Cd2Pd in #12 by MACE-MPA-0 (machine-learned potential) => formation energy -0.28 eV per atom